Relaxed structures from a DFT study of these cases:
- a Ga dangling bond (backed by two As and one O) with Si in place of the Ga near the interface of Al2O3 on Ga-terminated GaAs(001)
- a Ga dangling bond (backed by two As and one O) near the interface of Al2O3 on Ga-terminated GaAs(001)

They can include metastable forms and reference structures, such as a clean host or a free molecule. Learned potentials proposed many of the starting structures, and made any amorphous part.

A periodic cell (Al56As48Ga55HO95Si, charge +1, net moment 1 μB), relaxed in HSE06:
256
Lattice="11.3358 0 0 0 11.3358 0 -0.0466 0.1965 31.2178" pbc="T T T"
Ga 8.663 8.687 0.139
Ga 8.165 2.749 0.239
O 1.689 4.043 0.249
Ga 5.808 5.492 0.308
Ga 2.589 8.791 0.301
Si 0.196 11.191 0.372
Ga 5.276 0.481 0.473
Ga 2.861 2.894 0.956
As 9.804 4.297 1.371
As 1.246 7.129 1.474
As 7.077 7.264 1.486
As 4.137 10.049 1.698
As 9.935 10.06 1.72
As 1.309 1.294 1.904
As 6.968 1.471 1.863
As 4.368 4.434 1.941
Ga 8.464 5.739 2.92
Ga 11.185 2.977 2.98
Ga 2.71 5.837 3.044
Ga 5.633 8.59 3.016
Ga 11.329 8.512 3.08
Ga 8.463 0.076 3.192
Ga 5.705 2.968 3.329
Ga 2.809 11.306 3.303
As 1.335 4.331 4.428
As 9.848 7.121 4.445
As 9.857 1.568 4.513
As 4.173 7.223 4.463
As 7.026 9.958 4.514
As 4.202 1.508 4.598
As 7.139 4.435 4.566
As 1.33 9.917 4.595
Ga 11.266 0.1 5.928
Ga 2.739 2.94 5.943
Ga 11.278 5.738 5.902
Ga 5.598 5.799 5.905
Ga 8.452 8.535 5.923
Ga 5.635 0.072 5.975
Ga 8.473 2.956 5.984
Ga 2.799 8.566 5.994
As 4.194 4.36 7.319
As 9.858 9.994 7.32
As 1.346 1.498 7.358
As 7.043 1.52 7.36
As 9.889 4.35 7.378
As 1.354 7.145 7.352
As 7.013 7.169 7.362
As 4.205 10.004 7.38
Ga 2.775 0.083 8.791
Ga 8.463 0.081 8.759
Ga 5.597 2.935 8.767
Ga 11.272 2.91 8.795
Ga 8.435 5.745 8.785
Ga 2.792 5.758 8.772
Ga 5.617 8.593 8.803
Ga 11.284 8.597 8.772
As 4.199 1.504 10.183
As 9.859 1.479 10.206
As 1.373 4.333 10.155
As 7.018 4.331 10.209
As 4.181 7.189 10.206
As 9.846 7.186 10.175
As 1.364 9.999 10.22
As 7.053 10.021 10.176
Ga 11.3 5.768 11.55
Ga 5.64 0.088 11.597
Ga 2.755 2.913 11.579
Ga 8.406 2.863 11.631
Ga 5.613 5.787 11.621
Ga 8.44 8.602 11.616
Ga 11.292 0.092 11.654
Ga 2.776 8.588 11.684
As 9.898 4.314 12.919
As 4.151 4.346 12.955
As 6.988 7.252 13.046
As 4.257 10.035 13.04
As 1.38 1.531 13.054
As 6.994 1.459 13.103
As 1.329 7.126 13.052
As 9.882 9.974 13.051
Ga 8.49 5.757 14.246
Ga 2.888 0.159 14.442
Ga 5.489 2.947 14.41
Ga 11.278 2.986 14.441
Ga 2.78 5.702 14.453
Ga 11.308 8.586 14.505
Ga 8.437 11.313 14.495
Ga 5.545 8.61 14.598
As 6.993 4.442 15.583
As 9.871 1.491 15.798
As 9.834 7.045 15.826
As 1.582 9.965 15.784
As 4 7.197 15.901
As 4.119 1.644 15.994
As 1.359 4.316 15.959
As 7.087 9.955 16.08
Ga 8.22 2.887 16.899
Ga 0.224 0.195 16.979
Ga 5.62 5.824 17.05
Ga 5.818 0.396 17.231
Ga 0.161 5.98 17.329
Ga 8.202 8.025 17.346
Ga 2.379 2.722 17.609
Ga 2.641 8.585 17.696
O 6.995 1.775 17.896
O 0.898 7.685 17.909
H 5.028 4.753 18.045
O 6.661 7.167 17.956
O 1.293 1.236 18.188
O 11.169 10.415 18.436
O 8.705 3.682 18.465
O 4.309 8.39 18.656
O 4.801 11.219 18.696
Al 11.098 8.708 18.811
O 11.251 5.079 18.925
O 9.421 8.018 18.859
O 2.824 3.882 19.006
O 2.32 9.982 19.22
Al 7.547 2.439 19.506
Al 5.813 7.617 19.545
Al 1.121 11.291 19.555
Al 10.023 3.878 19.689
Al 4.019 9.747 19.797
Al 5.217 0.781 20.11
O 6.383 3.779 20.085
Al 4.384 4.041 20.081
Al 1.377 4.75 20.123
O 4.928 6.056 20.227
O 6.925 0.75 20.328
O 9.128 2.311 20.328
O 1.887 6.59 20.284
O 0.336 3.172 20.357
O 7.34 6.914 20.403
O 6.066 9.302 20.463
Al 8.878 7.694 20.579
O -0.028 8.593 20.588
O 4.355 2.224 20.687
Al 7.218 5.204 20.811
O 10.9 11.28 20.787
O 9.034 4.919 20.865
O 1.856 0.886 21.003
Al 3.471 6.685 21.042
O 8.735 9.373 21.11
O 3.83 8.438 21.172
Al 7.332 10.503 21.214
O 4.282 11.015 21.186
O 3.09 4.652 21.279
Al 9.736 1.123 21.36
Al 0.58 7.074 21.401
O 0.298 5.302 21.646
Al 10.399 9.797 21.591
Al 0.895 2.206 21.668
Al 3.392 1.181 21.812
O 9.878 7.146 22.056
O 8.569 0.241 22.24
Al 5.034 9.263 22.242
Al 9.984 5.272 22.387
O 6.747 5.207 22.531
O 10.767 1.844 22.628
O 2.157 2.743 22.819
O 3.549 6.55 22.917
O 6.479 10.323 22.857
Al 2.981 4.475 23.031
O 1.053 7.689 23.007
O 6.041 7.87 23.054
O 6.677 2.113 23.275
O 9.018 3.862 23.323
Al 5.387 6.186 23.337
O 10.732 9.685 23.334
O 3.985 0.861 23.457
Al 7.227 3.801 23.512
O 4.625 4.373 23.635
O 3.739 9.407 23.599
Al 7.656 0.349 23.762
Al 10.654 7.624 23.81
Al 2.654 7.928 23.772
Al 9.834 2.46 24
O 10.63 5.832 24.022
Al 7.133 8.868 24.101
O 1.489 0.686 24.274
Al 5.332 1.63 24.276
Al 3.082 10.894 24.436
Al 0.378 10.671 24.461
Al 1.528 2.566 24.603
O 2.023 4.433 24.557
O 8.237 10.2 24.597
O 8.761 7.819 24.7
O 8.76 1.397 24.849
O 11.152 3.084 24.961
O 1.761 9.681 24.967
O 5.298 6.281 25.095
O 6.413 0.505 25.219
O 6.81 4.209 25.164
Al 4.998 4.456 25.418
Al 10.866 4.805 25.385
O 4.668 2.648 25.526
O 2.324 7.185 25.455
Al 9.491 9.384 25.493
O 11.015 8.165 25.559
O 6.11 8.955 25.639
O 10.635 10.764 25.843
O 3.977 11.385 25.93
Al 2.238 5.465 25.995
Al 1.329 8.469 26.185
O 9.391 5.131 26.329
Al 7.783 1.151 26.414
O 2.009 2.279 26.375
Al 5.849 7.333 26.353
Al 5.635 10.525 26.361
Al 8.967 7.104 26.495
Al 3.688 1.716 26.59
Al 7.605 4.573 26.708
O 3.737 4.875 26.657
O 0.621 5.233 26.727
O 7.344 6.516 26.834
O 7.912 2.777 27.051
O 8.919 8.931 27.11
O 4.593 7.242 27.596
Al 10.52 11.051 27.57
O 6.657 11.496 27.62
O 2.06 9.059 27.699
O 9.057 0.658 27.802
Al 0.848 2.292 27.767
O 6.044 4.541 27.793
O 4.815 9.843 27.85
O 10.67 3.162 27.989
O 9.953 6.912 27.989
O 0.653 0.56 28.082
Al 10.416 5.172 28.071
O 4.332 1.669 28.209
Al 4.504 5.539 28.261
Al 3.702 8.561 28.347
Al 9.012 2.667 28.425
O 11.023 9.702 28.587
O 8.63 4.517 28.741
Al 9.675 8.531 28.762
Al 4.852 11.328 28.751
Al 1.432 10.363 28.918
O 1.848 2.825 29.116
O 3.085 5.329 29.188
Al 7.704 11.451 29.199
Al 6.958 4.886 29.268
O 3.009 11.284 29.297
Al 3.126 1.71 29.518
O 0.114 5.345 29.564
O 5.71 6.068 29.727
O 8.423 9.839 29.717
Al 1.715 4.556 29.794
O 8.344 1.834 29.887
O 3.311 8.532 29.998
O 6.017 11.461 30.077
O 9.791 7.716 30.466
O 1.131 10.3 30.81
O 6.904 4.222 30.894
O 3.921 1.954 31.048
Ga 10.853 6.24 31.113

A periodic cell (Al56As48Ga55HO95Si), relaxed in HSE06:
256
Lattice="11.3358 0 0 0 11.3358 0 -0.0466 0.1965 31.2178" pbc="T T T"
Si 0.08 11.322 0.05
O 1.719 4.07 0.247
Ga 8.706 8.722 0.172
Ga 8.171 2.74 0.25
Ga 5.807 5.486 0.328
Ga 2.54 8.85 0.281
Ga 5.268 0.478 0.484
Ga 2.816 2.863 0.988
As 9.816 4.287 1.381
As 1.246 7.148 1.478
As 7.084 7.266 1.48
As 4.113 10.058 1.709
As 10 10.118 1.691
As 1.27 1.242 1.854
As 6.972 1.458 1.871
As 4.355 4.413 1.938
Ga 8.466 5.737 2.916
Ga 11.226 2.934 2.961
Ga 2.704 5.835 3.029
Ga 5.623 8.592 2.999
Ga 11.295 8.544 3.054
Ga 8.487 0.035 3.163
Ga 5.701 2.962 3.327
Ga 2.768 11.35 3.285
As 1.331 4.33 4.426
As 9.854 7.122 4.442
As 9.853 1.558 4.502
As 4.169 7.22 4.457
As 7.022 9.956 4.507
As 4.203 1.501 4.603
As 7.139 4.429 4.563
As 1.331 9.916 4.589
Ga 11.264 0.095 5.911
Ga 2.741 2.942 5.93
Ga 11.276 5.736 5.891
Ga 5.597 5.797 5.892
Ga 8.448 8.53 5.906
Ga 5.637 0.068 5.965
Ga 8.479 2.946 5.971
Ga 2.793 8.568 5.979
As 4.194 4.36 7.318
As 1.354 7.143 7.35
As 9.856 9.991 7.315
As 1.345 1.496 7.351
As 7.045 1.516 7.358
As 9.889 4.346 7.375
As 7.012 7.166 7.359
As 4.204 10 7.376
Ga 8.465 0.077 8.75
Ga 2.774 0.082 8.778
Ga 5.599 2.933 8.757
Ga 11.273 2.907 8.784
Ga 8.435 5.741 8.774
Ga 2.791 5.758 8.764
Ga 5.616 8.591 8.793
Ga 11.282 8.595 8.76
As 4.199 1.502 10.179
As 9.86 1.477 10.205
As 1.373 4.331 10.153
As 7.018 4.329 10.207
As 4.181 7.188 10.205
As 9.845 7.183 10.171
As 1.363 9.998 10.216
As 7.053 10.019 10.173
Ga 11.299 5.766 11.542
Ga 5.64 0.087 11.589
Ga 11.292 0.091 11.647
Ga 2.756 2.911 11.571
Ga 8.407 2.862 11.624
Ga 5.613 5.786 11.615
Ga 8.441 8.601 11.608
Ga 2.776 8.589 11.676
As 9.899 4.313 12.918
As 4.151 4.345 12.953
As 1.328 7.126 13.05
As 6.989 7.251 13.045
As 4.257 10.035 13.038
As 9.881 9.973 13.049
As 1.381 1.531 13.053
As 6.994 1.458 13.102
Ga 8.491 5.757 14.243
Ga 2.889 0.16 14.438
Ga 5.489 2.946 14.406
Ga 11.279 2.985 14.438
Ga 2.78 5.702 14.447
Ga 11.308 8.586 14.501
Ga 8.436 11.313 14.491
Ga 5.547 8.61 14.593
As 6.994 4.442 15.582
As 9.872 1.491 15.798
As 9.834 7.045 15.827
As 1.582 9.966 15.784
As 4 7.198 15.899
As 4.119 1.646 15.995
As 1.359 4.317 15.959
As 7.087 9.956 16.081
Ga 8.222 2.889 16.898
Ga 0.225 0.196 16.979
Ga 5.62 5.826 17.048
Ga 5.817 0.398 17.231
Ga 0.161 5.98 17.329
Ga 8.201 8.027 17.346
Ga 2.38 2.725 17.61
Ga 2.643 8.588 17.693
O 6.996 1.778 17.895
O 0.9 7.685 17.911
H 5.027 4.755 18.044
O 6.66 7.168 17.957
O 1.292 1.238 18.19
O 11.17 10.414 18.435
O 8.706 3.685 18.465
O 4.309 8.395 18.653
O 4.799 11.225 18.697
Al 11.1 8.708 18.812
O 11.251 5.079 18.926
O 9.421 8.018 18.86
O 2.824 3.885 19.01
O 2.321 9.985 19.222
Al 7.545 2.44 19.506
Al 5.811 7.619 19.547
Al 1.121 11.294 19.557
Al 10.024 3.878 19.69
Al 4.022 9.75 19.798
Al 5.213 0.785 20.113
O 6.383 3.781 20.085
Al 4.382 4.045 20.086
Al 1.376 4.753 20.128
O 4.922 6.057 20.226
O 6.922 0.755 20.326
O 9.129 2.31 20.324
O 1.885 6.593 20.291
O 0.337 3.173 20.358
O 7.339 6.914 20.404
O 6.068 9.306 20.454
Al 8.877 7.696 20.58
O -0.026 8.595 20.588
O 4.353 2.228 20.691
Al 7.22 5.204 20.814
O 10.899 11.283 20.783
O 9.034 4.918 20.864
O 1.855 0.888 21.004
Al 3.469 6.689 21.048
O 8.735 9.375 21.107
O 3.835 8.441 21.169
Al 7.33 10.505 21.214
O 4.279 11.018 21.187
O 3.088 4.655 21.284
Al 9.736 1.125 21.361
Al 0.574 7.074 21.408
O 0.295 5.301 21.646
Al 10.401 9.8 21.591
Al 0.895 2.208 21.673
Al 3.389 1.185 21.82
O 9.879 7.145 22.052
O 8.565 0.243 22.236
Al 5.03 9.265 22.25
Al 9.983 5.271 22.391
O 6.749 5.208 22.532
O 10.765 1.847 22.626
O 2.161 2.742 22.821
O 3.547 6.556 22.92
O 6.474 10.326 22.852
Al 2.985 4.479 23.039
O 1.05 7.687 23.011
O 6.04 7.872 23.051
O 6.672 2.115 23.277
O 9.016 3.86 23.318
Al 5.387 6.188 23.343
O 10.742 9.688 23.326
O 3.986 0.859 23.46
Al 7.225 3.801 23.518
O 4.628 4.38 23.638
O 3.732 9.408 23.6
Al 7.658 0.347 23.764
Al 10.648 7.625 23.819
Al 2.647 7.929 23.786
Al 9.834 2.462 24.002
O 10.628 5.831 24.021
Al 7.134 8.863 24.104
O 1.487 0.686 24.277
Al 5.333 1.622 24.286
Al 3.08 10.896 24.448
Al 0.376 10.668 24.468
Al 1.531 2.571 24.61
O 2.023 4.44 24.557
O 8.241 10.193 24.584
O 8.764 7.815 24.693
O 8.761 1.394 24.843
O 11.153 3.09 24.956
O 1.761 9.681 24.98
O 5.3 6.288 25.096
O 6.419 0.499 25.217
O 6.817 4.218 25.166
Al 5.009 4.459 25.426
Al 10.866 4.809 25.391
O 4.676 2.649 25.528
O 2.32 7.186 25.461
Al 9.483 9.382 25.504
O 11.016 8.171 25.56
O 6.111 8.957 25.638
O 10.618 10.767 25.833
O 3.984 11.393 25.932
Al 2.239 5.465 26.007
Al 1.327 8.469 26.204
O 9.391 5.137 26.326
Al 7.791 1.147 26.42
O 2.019 2.298 26.371
Al 5.851 7.336 26.359
Al 5.643 10.527 26.376
Al 8.961 7.101 26.506
Al 3.693 1.724 26.6
O 3.744 4.876 26.65
Al 7.609 4.571 26.722
O 0.621 5.238 26.727
O 7.34 6.512 26.834
O 7.918 2.776 27.04
O 8.894 8.916 27.105
O 4.601 7.246 27.601
Al 10.534 11.071 27.565
O 6.676 11.491 27.615
O 2.072 9.047 27.711
O 9.072 0.675 27.795
Al 0.854 2.295 27.771
O 6.037 4.535 27.789
O 4.819 9.844 27.853
O 0.694 0.551 28.015
O 10.67 3.163 27.983
O 9.947 6.914 27.995
Al 10.406 5.173 28.084
O 4.336 1.671 28.216
Al 4.497 5.544 28.266
Al 9.014 2.653 28.422
Al 3.711 8.556 28.371
O 11.022 9.694 28.538
O 8.614 4.515 28.722
Al 9.663 8.541 28.77
Al 4.834 11.321 28.771
Al 1.431 10.361 28.912
O 1.859 2.836 29.109
O 3.034 5.374 29.131
Al 7.702 11.452 29.214
Al 6.943 4.864 29.277
O 3.014 11.288 29.292
Al 3.124 1.713 29.532
O 0.098 5.339 29.573
O 5.679 6.031 29.735
O 8.428 9.838 29.712
Al 1.71 4.568 29.794
O 8.301 1.844 29.871
O 3.349 8.541 30.025
O 6.012 11.452 30.081
O 9.797 7.726 30.47
O 1.121 10.281 30.761
O 6.916 4.224 30.907
O 3.926 1.957 31.054
Ga 10.857 6.249 31.13

A periodic cell (Al56As48Ga55HO95Si, charge -1, net moment 1 μB), relaxed in HSE06:
256
Lattice="11.3358 0 0 0 11.3358 0 -0.0466 0.1965 31.2178" pbc="T T T"
Ga 8.371 2.606 0.248
O 1.885 4.242 0.202
Ga 2.59 8.827 0.225
Ga 8.726 8.763 0.152
Si 10.839 0.709 0.339
Ga 5.905 5.375 0.382
Ga 5.284 0.563 0.541
Ga 2.845 2.929 0.937
As 9.827 4.372 1.423
As 1.334 7.123 1.464
As 7.088 7.294 1.468
As 4.101 10.096 1.713
As 9.976 10.212 1.678
As 1.235 1.406 1.879
As 7.011 1.497 1.901
As 4.385 4.41 1.996
Ga 8.489 5.817 2.926
Ga 11.224 3.065 3.03
Ga 0.04 8.615 2.965
Ga 5.619 8.623 2.987
Ga 2.725 5.845 3.059
Ga 8.455 0.028 3.199
Ga 2.729 0.06 3.244
Ga 5.734 2.978 3.363
As 9.892 7.224 4.413
As 9.841 1.598 4.5
As 1.345 4.401 4.501
As 4.18 7.255 4.469
As 6.99 9.972 4.544
As 4.182 1.53 4.595
As 7.163 4.48 4.576
As 1.325 9.972 4.584
Ga 11.251 0.148 5.907
Ga 5.61 5.832 5.898
Ga 11.275 5.827 5.901
Ga 8.462 8.572 5.908
Ga 5.608 0.099 5.972
Ga 2.747 2.975 5.952
Ga 8.487 2.986 5.978
Ga 2.797 8.616 5.967
As 4.204 4.398 7.33
As 9.857 10.038 7.324
As 1.345 1.527 7.363
As 7.035 1.554 7.355
As 9.896 4.397 7.375
As 1.36 7.207 7.365
As 7.027 7.2 7.366
As 4.194 10.032 7.395
Ga 8.457 0.118 8.748
Ga 2.766 0.113 8.792
Ga 11.274 2.949 8.782
Ga 5.602 2.967 8.764
Ga 2.792 5.797 8.763
Ga 8.437 5.771 8.781
Ga 5.622 8.621 8.794
Ga 11.281 8.644 8.772
As 4.2 1.532 10.185
As 9.858 1.514 10.204
As 1.377 4.366 10.154
As 7.021 4.358 10.218
As 4.186 7.219 10.21
As 9.848 7.216 10.177
As 1.361 10.033 10.236
As 7.054 10.051 10.176
Ga 11.3 5.794 11.543
Ga 5.639 0.114 11.591
Ga 2.756 2.941 11.573
Ga 8.409 2.889 11.631
Ga 5.613 5.812 11.619
Ga 8.44 8.63 11.61
Ga 11.285 0.125 11.653
Ga 2.777 8.614 11.682
As 9.903 4.337 12.922
As 4.153 4.367 12.957
As 6.991 7.277 13.047
As 4.259 10.059 13.041
As 6.996 1.48 13.106
As 1.381 1.558 13.055
As 1.329 7.147 13.053
As 9.879 9.998 13.054
Ga 8.493 5.779 14.244
Ga 2.885 0.179 14.439
Ga 5.489 2.965 14.409
Ga 11.281 3.006 14.444
Ga 2.779 5.72 14.45
Ga 11.305 8.604 14.503
Ga 8.433 11.331 14.5
Ga 5.547 8.63 14.595
As 6.997 4.46 15.579
As 9.875 1.506 15.8
As 9.835 7.06 15.831
As 1.582 9.979 15.781
As 3.998 7.22 15.893
As 4.12 1.658 15.994
As 1.366 4.328 15.964
As 7.087 9.968 16.087
Ga 8.221 2.903 16.897
Ga 0.223 0.199 16.981
Ga 5.615 5.843 17.04
Ga 5.815 0.408 17.237
Ga 0.162 5.984 17.335
Ga 8.198 8.031 17.355
Ga 2.382 2.723 17.616
Ga 2.634 8.602 17.704
O 7 1.784 17.882
O 0.898 7.689 17.909
H 5.02 4.771 18.023
O 6.655 7.176 17.956
O 1.292 1.234 18.189
O 11.17 10.406 18.427
O 8.703 3.695 18.461
O 4.305 8.396 18.638
O 4.787 11.243 18.695
Al 11.096 8.703 18.823
O 11.251 5.076 18.923
O 9.418 8.008 18.863
O 2.834 3.882 19.004
O 2.324 9.982 19.215
Al 7.538 2.429 19.504
Al 5.8 7.616 19.554
Al 1.117 11.286 19.563
Al 10.025 3.869 19.686
Al 4.034 9.748 19.794
Al 5.198 0.788 20.127
O 6.375 3.772 20.077
Al 4.368 4.039 20.106
Al 1.37 4.752 20.144
O 4.898 6.046 20.226
O 6.91 0.754 20.313
O 9.132 2.291 20.299
O 0.342 3.164 20.346
O 1.866 6.595 20.301
O 7.329 6.899 20.397
O 6.068 9.308 20.421
Al 8.867 7.68 20.585
O -0.028 8.588 20.593
O 4.338 2.225 20.712
Al 7.223 5.188 20.81
O 10.889 11.265 20.772
O 9.033 4.904 20.854
O 1.849 0.878 20.999
Al 3.451 6.692 21.056
O 8.726 9.359 21.105
O 3.848 8.437 21.151
Al 7.319 10.493 21.209
O 4.269 11.008 21.181
O 3.052 4.643 21.282
Al 9.728 1.11 21.352
Al 0.552 7.062 21.429
O 0.286 5.28 21.65
Al 10.39 9.789 21.595
Al 0.894 2.202 21.67
Al 3.372 1.172 21.846
O 9.879 7.122 22.041
O 8.551 0.227 22.216
Al 5 9.266 22.27
Al 9.971 5.246 22.397
O 6.756 5.201 22.521
O 10.761 1.839 22.602
O 2.167 2.712 22.823
O 6.451 10.322 22.84
O 3.53 6.559 22.913
Al 2.971 4.461 23.041
O 1.035 7.66 23.035
O 6.023 7.874 23.049
O 6.649 2.091 23.255
O 9.002 3.837 23.293
Al 5.38 6.18 23.328
O 10.755 9.664 23.316
O 3.985 0.803 23.46
Al 7.209 3.773 23.502
O 4.629 4.393 23.587
O 3.696 9.384 23.604
Al 7.647 0.341 23.76
Al 10.619 7.6 23.838
Al 2.627 7.902 23.822
Al 9.839 2.452 23.986
O 10.614 5.802 24.022
Al 7.097 8.878 24.122
O 1.493 0.648 24.276
Al 5.328 1.571 24.291
Al 0.39 10.624 24.468
Al 3.088 10.872 24.494
Al 1.541 2.541 24.636
O 2.031 4.421 24.562
O 8.24 10.177 24.561
O 8.772 7.798 24.67
O 8.773 1.372 24.797
O 11.158 3.078 24.93
O 1.761 9.648 25.05
O 6.797 4.198 25.142
O 5.287 6.275 25.075
O 6.423 0.496 25.223
O 4.607 2.639 25.444
Al 4.996 4.427 25.382
Al 10.877 4.787 25.402
O 2.323 7.155 25.493
Al 9.458 9.359 25.513
O 11.001 8.126 25.579
O 6.09 8.97 25.663
O 10.615 10.732 25.802
Al 2.247 5.428 26.037
O 3.99 11.385 25.96
O 9.398 5.104 26.328
Al 5.887 7.316 26.324
Al 1.301 8.414 26.254
Al 7.847 1.11 26.401
O 1.999 2.275 26.382
Al 8.976 7.058 26.499
Al 5.63 10.563 26.511
Al 3.711 1.733 26.631
O 3.764 4.824 26.635
Al 7.6 4.539 26.703
O 0.628 5.216 26.732
O 7.352 6.464 26.781
O 7.921 2.764 26.984
O 8.851 8.85 27.087
Al 10.583 11.112 27.513
O 4.69 7.146 27.596
O 6.871 11.38 27.559
O 9.217 0.796 27.68
Al 0.894 2.293 27.831
O 6.063 4.488 27.786
O 2.06 8.896 27.802
O 4.784 9.762 27.888
O 10.697 3.161 28.017
O 9.93 6.876 28.011
O 0.721 0.543 28.074
Al 10.37 5.122 28.118
O 4.329 1.898 28.185
Al 4.513 5.452 28.243
Al 3.704 8.373 28.297
Al 9.023 2.562 28.361
O 10.974 9.687 28.437
O 8.621 4.442 28.731
Al 9.645 8.53 28.741
O 2.939 5.589 28.978
Al 1.334 10.312 28.994
O 1.899 2.871 29.161
Al 7.526 11.393 29.234
Al 6.943 4.7 29.308
O 2.937 11.31 29.4
Al 3.252 1.729 29.48
Al 4.486 10.447 29.464
O 0.084 5.336 29.595
Al 1.738 4.635 29.734
O 8.386 9.836 29.702
O 8.171 1.757 29.783
O 5.624 5.821 29.79
O 3.837 8.837 30.015
O 5.895 11.255 30.163
O 9.79 7.744 30.466
O 1.152 9.784 30.628
O 7.044 4.144 30.972
O 3.955 1.996 31.072
Ga 10.871 6.291 31.127
